crystal, space group, functional, result
ZnAl5, Amm2, r2SCAN meta-GGA, "ħω_p (intraband, unscreened) 10.98 eV; minimum unscreened plasma energy over polarizations 10.50 eV; position of the lowest plasmon resonance 15.63 eV; localised surface plasmon Q factor (−ε1/ε2) for 633 nm light 3.5; solar absorptance of an opaque sample 7 %; visible transmittance T_vis at a film thickness of 10 nm 8 %"
Hg2TeI, Ima2, r2SCAN+rVV10, "ħω_p (intraband, unscreened) 3.17 eV; minimum unscreened plasma energy over polarizations 0.29 eV; position of the lowest plasmon resonance 12.51 eV; solar absorptance of an opaque sample 60 %; visible transmittance T_vis at a film thickness of 10 nm 61 %; width of the hyperbolic region 1.39 eV"
intermetallic La6In5Bi, Immm, r2SCAN meta-GGA, "ħω_p (intraband, unscreened) 3.25 eV; minimum unscreened plasma energy over polarizations 2.83 eV; position of the lowest plasmon resonance 11.69 eV; localised surface plasmon Q factor (−ε1/ε2) for 633 nm light 0.21; solar absorptance of an opaque sample 42 %; visible transmittance T_vis at a film thickness of 10 nm 24 %"
Y3GeTe2, Immm, r2SCAN+rVV10, "ħω_p (intraband, unscreened) 3.74 eV; minimum unscreened plasma energy over polarizations 3.48 eV; position of the lowest plasmon resonance 1.09 eV; transparency window width above the plasmon energy 0.06 eV; solar absorptance of an opaque sample 62 %; visible transmittance T_vis at a film thickness of 10 nm 41 %"
calcium silver silicide (Ca3Ag4Si2), C2/m, r2SCAN meta-GGA, "ħω_p (intraband, unscreened) 3.37 eV; minimum unscreened plasma energy over polarizations 2.21 eV; position of the lowest plasmon resonance 11.48 eV; localised surface plasmon Q factor (−ε1/ε2) for 633 nm light 0.19; solar absorptance of an opaque sample 41 %; visible transmittance T_vis at a film thickness of 10 nm 28 %"
Hf3Ru3SiP2, P-62m, r2SCAN meta-GGA, "ħω_p (intraband, unscreened) 3.55 eV; minimum unscreened plasma energy over polarizations 2.58 eV; position of the lowest plasmon resonance 21.38 eV; solar absorptance of an opaque sample 48 %; visible transmittance T_vis at a film thickness of 10 nm 18 %; width of the hyperbolic region 0.00 eV"
intermetallic SrPd4Bi2, P4_2/mnm, r2SCAN meta-GGA, "ħω_p (intraband, unscreened) 3.30 eV; minimum unscreened plasma energy over polarizations 2.71 eV; position of the lowest plasmon resonance 11.43 eV; localised surface plasmon Q factor (−ε1/ε2) for 633 nm light 0.49; solar absorptance of an opaque sample 39 %; visible transmittance T_vis at a film thickness of 10 nm 33 %"
Mg3Pt2Al, Fd-3m, r2SCAN meta-GGA, "ħω_p (intraband, unscreened) 4.19 eV; localised surface plasmon Q factor (−ε1/ε2) for 633 nm light 0.27; solar absorptance of an opaque sample 37 %; visible transmittance T_vis at a film thickness of 10 nm 25 %; average interband dielectric loss factor ε″ over the 800–2500 nm band 33"
Zr4ZnC2S, P-6m2, r2SCAN meta-GGA, "ħω_p (intraband, unscreened) 3.29 eV; minimum unscreened plasma energy over polarizations 1.72 eV; position of the lowest plasmon resonance 18.75 eV; solar absorptance of an opaque sample 50 %; visible transmittance T_vis at a film thickness of 10 nm 39 %; width of the hyperbolic region 0.00 eV"
intermetallic Pd4Au4Sn, I4/mmm, r2SCAN meta-GGA, "ħω_p (intraband, unscreened) 5.61 eV; minimum unscreened plasma energy over polarizations 4.70 eV; localised surface plasmon Q factor (−ε1/ε2) for 633 nm light 0.39; solar absorptance of an opaque sample 35 %; visible transmittance T_vis at a film thickness of 10 nm 28 %; width of the hyperbolic region 0.00 eV"
magnesium nickel carbide (Mg2Ni4C), I4_1/amd, r2SCAN meta-GGA, "ħω_p (intraband, unscreened) 3.06 eV; minimum unscreened plasma energy over polarizations 1.62 eV; position of the lowest plasmon resonance 15.65 eV; localised surface plasmon Q factor (−ε1/ε2) for 633 nm light 0.34; solar absorptance of an opaque sample 41 %; visible transmittance T_vis at a film thickness of 10 nm 33 %"
intermetallic Sc6NiAl2, P-62m, r2SCAN meta-GGA, "ħω_p (intraband, unscreened) 2.84 eV; minimum unscreened plasma energy over polarizations 1.60 eV; position of the lowest plasmon resonance 13.69 eV; localised surface plasmon Q factor (−ε1/ε2) for 633 nm light 0.04; solar absorptance of an opaque sample 47 %; visible transmittance T_vis at a film thickness of 10 nm 33 %"
intermetallic VCr, Imma, r2SCAN meta-GGA, "ħω_p (intraband, unscreened) 5.52 eV; minimum unscreened plasma energy over polarizations 4.72 eV; position of the lowest plasmon resonance 10.52 eV; solar absorptance of an opaque sample 40 %; visible transmittance T_vis at a film thickness of 10 nm 15 %; width of the hyperbolic region 0.00 eV"
intermetallic La4RuSn2, C2/m, r2SCAN meta-GGA, "ħω_p (intraband, unscreened) 2.36 eV; minimum unscreened plasma energy over polarizations 2.06 eV; position of the lowest plasmon resonance 11.69 eV; solar absorptance of an opaque sample 47 %; visible transmittance T_vis at a film thickness of 10 nm 24 %; width of the hyperbolic region 0.00 eV"
Sr3Pd3Ga8, Immm, r2SCAN meta-GGA, "ħω_p (intraband, unscreened) 3.54 eV; minimum unscreened plasma energy over polarizations 3.27 eV; position of the lowest plasmon resonance 12.98 eV; localised surface plasmon Q factor (−ε1/ε2) for 633 nm light 0.09; solar absorptance of an opaque sample 41 %; visible transmittance T_vis at a film thickness of 10 nm 20 %"
intermetallic YAu4Zn6, P-6m2, r2SCAN meta-GGA, "ħω_p (intraband, unscreened) 5.69 eV; minimum unscreened plasma energy over polarizations 4.86 eV; position of the lowest plasmon resonance 12.07 eV; localised surface plasmon Q factor (−ε1/ε2) for 633 nm light 0.91; solar absorptance of an opaque sample 25 %; visible transmittance T_vis at a film thickness of 10 nm 24 %"